Within r²SCAN+SOC, WTiSiGe3 in C2 (remark: doubtful: it includes the strain energy of another functional's geometry) is found to have a formation energy of -0.14 eV/atom.
A Co-for-Ir substitution (CoIr) in RuIr3 in Pm-3m (1-in-24 replacement) was studied in HSE06 hybrid DFT, where its density of states within about 0.4 eV of the Fermi level equals 0.632 states/eV per atom, its spin polarisation near the Fermi level equals -1.97 %, its net spin moment of the cell equals 2.764 μB and its largest spin moment on one atom equals 2.357 μB.